Calculated properties

| Compound | Space group | System | Method | Remark | Result |
|---|---|---|---|---|---|
| PbIBr | Pnma | thallium-for-lead substitution (Tl_Pb) | r2SCAN+rVV10 with HSE06 band edges | - | transition level above valence band (+1/0) 0.45 eV; transition level below conduction band (+1/0) 2.81 eV; transition level above valence band (0/-1) 0.54 eV; transition level below conduction band (0/-1) 2.72 eV |
| ZnAl2GeN4 | I-42m | carbon-for-nitrogen substitution (C_N) | r2SCAN with HSE06 band edges | - | transition level above valence band (+2/+1) 0.06 eV; transition level below conduction band (+2/+1) 4.17 eV; transition level above valence band (+1/0) 0.63 eV; transition level below conduction band (+1/0) 3.60 eV; transition level above valence band (0/-1) 1.90 eV; transition level below conduction band (0/-1) 2.33 eV |
| K3Cd2SbO6 | C2/m | oxygen monovacancy (V_O), lattice site 4i, frac. coords [0.27, 0, 0.69] | r2SCAN with HSE06 band edges | further charges may be stable | zero phonon line (hole capture at charge +1) 1.91 eV; relaxation energy (hole capture at charge +1) 1.07 eV; mean phonon energy (hole capture at charge +1) 44 meV; lower bound on the Huang Rhys factor (hole capture at charge +1) 24.3; classical barrier to nonradiative capture (hole capture at charge +1) 0.16 eV; emission peak if radiative (hole capture at charge +1) 0.84 eV |
| Ra2B5O9I | Pnn2 | Si on B's site, site 4c at 0.18 0.3 0.5 | r2SCAN with HSE06 band edges | further charges may be stable | unpaired electrons (charge +1) 0.00; unpaired electrons (charge 0) 1 |
| ordered In0.2Al0.8Sb | Imm2 | carbon-for-antimony substitution (C_Sb), Wyck. 4d, x/a = 0, y/b = 0.3, z/c = 0.25 | r2SCAN+rVV10 with HSE06 band edges | - | transition level above valence band (0/-1) 0.03 eV; transition level below conduction band (0/-1) 1.57 eV |
| Ag2Ga2TeS3 | C2 | Tm on Ag's site | r2SCAN with HSE06 band edges | further charges may be stable; 4f levels left out | transition level above valence band (+2/0) 1.45 eV; transition level below conduction band (+2/0) 0.46 eV |
| ordered Ge0.3125Si0.6875 (001) surface | Cm | terminated by Ge over Ge and Ge and, on the other side, terminated by Si over Si, Ge, Si, Si, Si, Si, Si and Si | r²SCAN | - | mean surface energy 1.39 J/m²; empty surface states below conduction bottom 0.57 eV; mean tensile surface stress averaged over directions 1.1 N/m |
| W5Mo | Cmmm | (010) surface, ending in WMo over 2 W | r²SCAN | - | work function 4.72 eV |
| thortveitite-type Sc2Ge2O7 | - | iron-for-scandium substitution (Fe_Sc) | r2SCAN with HSE06 band edges | further charges may be stable; The perfect crystal gains by a distortion that a defect or a carrier set off in another calculation, so it is probably unstable at 0 K, and these numbers are for the undistorted form | emission width at 300 K (hole capture at charge -1) 0.67 eV |
| ZrCuSiAs (100) surface | P4/nmm | terminated by ZrCuSiAs over ZrCuSiAs | r²SCAN | - | tensile surface stress averaged over directions 1.3 N/m |
| beta-Ga2O3 | - | lithium–calcium complex (Li_Ga–Ca_Ga) | r²SCAN | - | binding energy (positive if they attract) (Ca_Ga(-1) + Li_Ga(+1) → Ca_Ga–Li_Ga(0)) 1.10 eV; binding energy (positive if they attract) (Ca_Ga(-1) + Li_Ga(0) → Ca_Ga–Li_Ga(-1)) 0.61 eV; binding energy (positive if they attract) (Ca_Ga(-1) + Li_Ga(-1) → Ca_Ga–Li_Ga(-2)) 0.07 eV; binding energy (positive if they attract) (Ca_Ga(-1) + Li_Ga(-2) → Ca_Ga–Li_Ga(-3)) -0.87 eV |
| CsCl-type CsCl | - | cesium vacancy hopping, singly negative | RPA+ on HSE06's orbitals | not checked against measurements | migration barrier (one hop, over the shortest distance, 4.14 Å) 0.39 eV |
| NdRu2P2 (001) surface | I4/mmm | terminated by half a plane of Nd over P | r²SCAN | - | work function 2.26 eV |
| La3Ag4Si2 (31-3) surface | C2/m | terminated by La3Ag4Si2 over La3Ag4Si2 | r²SCAN | - | outer atoms move out from slab middle (Si) -0.10 Å |
| SrCuSbOSe2 (10-1) surface | P21/m | terminated by Cu over Se, from the bulk band edges | r²SCAN | - | ionization potential 4.59 eV |
| monoclinic ZrO2 | P21/c | silicon–silicon complex (Si_Zr–Si_Zr) | PBE0 | - | binding energy (positive if they attract) (Si_Zr(0) + Si_Zr(+1) → Si_Zr–Si_Zr(+1)) 0.93 eV; binding energy (positive if they attract) (Si_Zr(0) + Si_Zr(0) → Si_Zr–Si_Zr(0)) 0.79 eV |
| EuBi2O4I (001) surface | P4/mmm | terminated by half a plane of I over Bi, from the bulk band edges | r²SCAN | - | electron affinity 6.26 eV |
| Ca3Zn3Te2O12 | Ia-3d | lithium-for-calcium substitution (Li_Ca) | HSE | further charges may be stable | transition level above valence band (0/-1) 0.81 eV; transition level below conduction band (0/-1) 3.42 eV |
| CrRu6Al5 | Cmmm | (100) surface, ending in CrRu6Al5 over CrRu6Al5 | r²SCAN | - | outer atoms move out from slab middle (Cr) -0.18 Å; outer atoms move out from slab middle (Ru) -0.03 Å |
| orthorhombic PbZrO3 | - | - | r²SCAN | - | formation energy -2.71 eV/atom |
| LaY3O6 | C2 | hydrogen interstitial (H_i), at the allowed chemical potentials that minimize its formation energy | r2SCAN with HSE06 band edges | further charges may be stable | formation energy with Fermi level in mid gap 0.63 eV |
| MoTe2 (0001) surface | P-6m2 | terminated by Te over Mo, Te, Te, Mo, Te and Te | r2SCAN+rVV10 | - | outer atoms move out from slab middle (Te) 0.01 Å |
| BiSb3Se6 | P21/m | electron self-trapping | r2SCAN+rVV10 | no self-trapped carrier was found | trapping energy 0.00 eV |
| ZnO | - | F migration by the vacancy mechanism, wurtzite, on O's site, paired with a vacancy of O, charge +3 | RPA+ on r2SCAN's orbitals | The guest and the vacancy have formal charges of one sign, so they may repel, and be kept together only by the definition; The lowest form's or the saddle's largest moves, in the smaller cell and then in HSE06, add up to over 0.8 Å, so HSE06's value is less sure; this method missed its lab check | migration barrier (within the (0 0 1) plane) 1.39 eV |